Computed values

pristine m-ZrO2(-111) after substitution of S for 3.0 O/nm², surface area of 1.33 nm² per cell / HSE06//r²SCAN+rVV10 / valence band maximum of the slab's upper half relative to vacuum -6.71 eV / LUMO energy of the top half of the slab with respect to the vacuum level -3.38 eV
initially clean amorphous InGaZnO4 after adsorption of 6.0 HCl/nm², surface area of 1.16 nm² per cell / HSE06//r²SCAN+rVV10 (remark: a rebuilt layer, which a real surface needn't reach; one patch of a glass that a learned potential made) / valence band maximum of the slab's upper half relative to vacuum -8.43 eV / LUMO energy of the top half of the slab with respect to the vacuum level -5.25 eV
(0001)-oriented GaN with OH (θ = 0.75) and H2O (θ = 0.25) on separate top Ga atoms, after Br-for-OH substitution at an areal density of 2.9 × 10¹⁴ cm⁻², surface area of 1.05 nm² per cell / HSE06//r²SCAN+rVV10 (remark: a rebuilt layer, which a real surface needn't reach; the polar slab has an unscreened field; the starting surface has a lower form) / valence band maximum of the slab's upper half relative to vacuum -7.32 eV / LUMO energy of the top half of the slab with respect to the vacuum level -3.38 eV
restructured amorphous SiO2 surface bearing OH groups following uptake of 4.1 HF per nm², surface area of 1.45 nm² per cell / r²SCAN+rVV10 (remark: a rebuilt layer, which a real surface needn't reach; one patch of a glass that a learned potential made) / valence band maximum of the slab's upper half relative to vacuum -8.32 eV / LUMO energy of the top half of the slab with respect to the vacuum level -1.79 eV
hydroxylated bixbyite In2O3(111), with 3.4 bridging OH per nm², after replacing 1.1 OH per nm² by Br, surface area of 1.78 nm² per cell / r²SCAN+rVV10 / valence band maximum of the slab's upper half relative to vacuum -6.48 eV / LUMO energy of the top half of the slab with respect to the vacuum level -4.66 eV
Si(100)-(2×1), with one OH and one H on each dimer, and every OH on the same side of the row, after replacing 2.5 OH per nm² by Cl, 1.18 nm² cell / r²SCAN+rVV10 (remark: this method missed its lab check on level shifts) / valence band maximum of the slab's upper half relative to vacuum -5.67 eV / LUMO energy of the top half of the slab with respect to the vacuum level -4.30 eV
(111)-oriented bixbyite-phase Y2O3 with HF adsorbed on its previously bare surface at an areal density of 4.6 nm⁻², surface area of 1.94 nm² per cell / r²SCAN+rVV10 (remark: a rebuilt layer, which a real surface needn't reach) / valence band maximum of the slab's upper half relative to vacuum -5.09 eV / LUMO energy of the top half of the slab with respect to the vacuum level -0.95 eV
initially bare monoclinic HfO2(-111), after replacing 0.8 O per nm² by S, 1.31 nm² cell / HSE06//r²SCAN+rVV10 / valence band maximum of the slab's upper half relative to vacuum -7.48 eV / LUMO energy of the top half of the slab with respect to the vacuum level -2.21 eV
OH-passivated 4H-SiC(0001) (one ligand per surface Si) with 3.1 Si–OH sites per nm² converted to Si–Cl, surface area of 0.98 nm² per cell / r²SCAN+rVV10 (remark: on the hexagonally stacked one of this polytype's two terraces; the starting surface has a lower form; this method missed its lab check on level shifts) / valence band maximum of the slab's upper half relative to vacuum -6.33 eV / LUMO energy of the top half of the slab with respect to the vacuum level -3.40 eV
InP(110) (initially clean) + 0.7 HCl(ads) per nm², surface area of 1.47 nm² per cell / HSE06//r²SCAN+rVV10 (remark: r2SCAN+rVV10 missed its lab check on level shifts) / valence band maximum of the slab's upper half relative to vacuum -5.92 eV / LUMO energy of the top half of the slab with respect to the vacuum level -4.08 eV
reconstructed, initially bare β-Ga2O3(010) surface with 2.9 HCl/nm² adsorbed, surface area of 1.37 nm² per cell / r²SCAN+rVV10 / valence band maximum of the slab's upper half relative to vacuum -7.85 eV / LUMO energy of the top half of the slab with respect to the vacuum level -4.25 eV
reconstructed hydroxylated (0001) surface of hexagonal La2O3 with 7.5 of its OH groups per nm² replaced by bromine, surface area of 1.20 nm² per cell / r²SCAN+rVV10 (remark: a rebuilt layer, which a real surface needn't reach) / valence band maximum of the slab's upper half relative to vacuum -6.61 eV / LUMO energy of the top half of the slab with respect to the vacuum level -2.33 eV
a rearranged form of amorphous Si3N4 with NH2 and NH, after adsorbing 1.7 HF per nm², 1.16 nm² cell / HSE06//r²SCAN+rVV10 (remark: a rebuilt layer, which a real surface needn't reach; one patch of a glass that a learned potential made) / valence band maximum of the slab's upper half relative to vacuum -5.63 eV / LUMO energy of the top half of the slab with respect to the vacuum level -0.68 eV
initially clean α-MoO3(010) surface with 0.8 O atoms per nm² each replaced by 2 F, surface area of 1.29 nm² per cell / r²SCAN+rVV10 (remark: the slab may be too thin) / valence band maximum of the slab's upper half relative to vacuum -9.03 eV / LUMO energy of the top half of the slab with respect to the vacuum level -6.51 eV
rearranged F-bearing amorphous Al2O3 surface in which 0.9 O atoms per nm² have each been replaced by 2 F, surface area of 1.11 nm² per cell / HSE06//r²SCAN+rVV10 (remark: one patch of a glass that a learned potential made) / valence band maximum of the slab's upper half relative to vacuum -9.68 eV / LUMO energy of the top half of the slab with respect to the vacuum level -3.12 eV
initially bare Si0.5Ge0.5(100), with buckled dimers (p(2×2)), after adsorbing 3.3 HCl per nm², surface area of 1.23 nm² per cell / HSE06//r²SCAN+rVV10 (remark: one random arrangement of the alloy; r2SCAN+rVV10 missed its lab check on level shifts) / valence band maximum of the slab's upper half relative to vacuum -5.93 eV / LUMO energy of the top half of the slab with respect to the vacuum level -4.15 eV
F-terminated MgO(111) (initial bridging fluorine coverage 13.1 nm⁻²) with 4.4 O per nm² exchanged for 2 F each, surface area of 0.92 nm² per cell / r²SCAN+rVV10 (remark: a rebuilt layer, which a real surface needn't reach) / valence band maximum of the slab's upper half relative to vacuum -8.17 eV / LUMO energy of the top half of the slab with respect to the vacuum level -2.44 eV
initially bare rutile TiO2(110), after replacing 2.6 O per nm² by 2 Cl each, 1.15 nm² cell / HSE06//r²SCAN+rVV10 (remark: a rebuilt layer, which a real surface needn't reach; sensitive to the slab's thickness) / valence band maximum of the slab's upper half relative to vacuum -8.81 eV / LUMO energy of the top half of the slab with respect to the vacuum level -5.60 eV
AlN(10-10), with one F on each top Al and one H on each top N, 0.93 nm² cell / HSE06//r²SCAN+rVV10 / valence band maximum of the slab's upper half relative to vacuum -9.17 eV / LUMO energy of the top half of the slab with respect to the vacuum level -3.14 eV
fluorinated rutile SnO2(110) (4.7 terminal F/nm², 4.7 bridging F/nm²) after replacement of 4.7 O/nm² with 2 F each, surface area of 1.29 nm² per cell / HSE06//r²SCAN+rVV10 (remark: a rebuilt layer, which a real surface needn't reach; sensitive to the slab's thickness) / valence band maximum of the slab's upper half relative to vacuum -11.78 eV / LUMO energy of the top half of the slab with respect to the vacuum level -8.32 eV
initially clean wurtzite ZnO(10-10) surface after adsorption of 4.5 HBr molecules per nm², surface area of 1.34 nm² per cell / r²SCAN+rVV10 / valence band maximum of the slab's upper half relative to vacuum -7.30 eV / LUMO energy of the top half of the slab with respect to the vacuum level -5.61 eV
germanium (100) surface, initially bare with p(2×2) buckled dimers, with 3.1 × 10¹⁴ Br atoms/cm² adsorbed, surface area of 1.28 nm² per cell / r²SCAN+rVV10 (remark: this method missed its lab check on level shifts) / valence band maximum of the slab's upper half relative to vacuum -5.75 eV / LUMO energy of the top half of the slab with respect to the vacuum level -5.02 eV